Computed values

crystal; space group; system; method; remark; result
the gas-phase dissociative electron attachment e⁻ + HfCp(OMe)2 → Hf(OMe)2⁻ + Cp; -; -; r²SCAN-D4//ωB97X-D3(BJ); not checked against measurements; thermodynamic threshold energy at 0 K 4.02 eV
Mo monomer on a monolayer of Rh strained pseudomorphically to Ir(111); -; -; r²SCAN+rVV10; "not checked against measurements; the program warned about an electronic state; the added element's arrangement is assumed"; activation energy for adatom hopping along the easiest direction 0.510 eV
electron-induced loss of a singly charged chlorine cation from gas-phase TaFCl2 leaving neutral TaFCl and 2 free electrons; -; -; B2GP-PLYP-D3(BJ)//ωB97X-D3(BJ); "not checked against measurements; a ground state's spin is unsure"; thermodynamic threshold energy at 0 K 17.80 eV
TiAl2; Cmmm; interstitial Al (Al_{i}), cell chosen so that a < b; r2SCAN; not checked against measurements; "migration volume along a -0.1 Å^3; Vineyard attempt frequency along a 8.0 THz; imaginary mode frequency at the transition state (absolute value), hop along a 0.8 THz"
polar o-HfO2 (101) (bulk Pmn2_1, free-standing slab, 6 cation layers); -; indexed with a = 3.4 Å, b = 5.1 Å, c = 3.8 Å, no adsorbates, positive and negative faces defined by the polarization of the unrelaxed slab; PBEsol on r²SCAN+rVV10 geometries; "not checked against measurements; the film left that phase as it relaxed, and what it became depends on the search"; "surface excess energy per unit area relative to the parent crystal, averaged over both sides 1.276 J m⁻²; ΔE_tot w.r.t. the bulk P21/c phase 462.1 meV per cation; vacuum level (VL) offset of the +P face with respect to the −P face 0.00 eV"
α-cristobalite SiO2(101) with 4.9 single silanols per nm²; -; "C atom (in C6H17HfN2O; bonded to 3 H and N; 3.1 Å above the adsorbate-free surface's top heavy atom) of the adsorbed product of the step O-Hf(NEtMe)3* + H2O → O-Hf(NEtMe)2(OH)* + HNEtMe (earlier: Hf(NEtMe)4 binds at O-H and loses NEtMe as HNEtMe), coverage 0.61 per nm²"; HSE06 ΔSCF on r²SCAN+rVV10 geometries; "not checked against measurements; the product may have lower forms"; C 1s binding energy shift vs. C bound to 3 H and N in gaseous TEMAH 0.33 eV
adsorbate-free Co(0001); -; "C atom (in C2H5; bonded to 3 H and C) of reacted GaEt3 (split into C4H10Ga (on Co) and C2H5 (on Co)), adsorption density 1.19 nm⁻²"; RPBE ΔSCF on r²SCAN+rVV10 geometries; "not checked against measurements; other products may be lower"; C 1s XPS chemical shift from C bound to 3 H and one C in gas-phase Ga(C2H5)3, with the work function of the surface before adsorption added -1.05 eV
aqueous half-reaction [VO2Cl(H2O)3] + e⁻ ⇌ [VOCl(OH)2(H2O)]⁻ + H2O; -; -; ωB97M-V/SMD//B3LYP-D4 with no outer waters and a literature proton hydration energy; "this method missed its lab check; the method's mean absolute error on like measurements is 0.49 V"; standard reduction potential on the SHE scale 1.02 V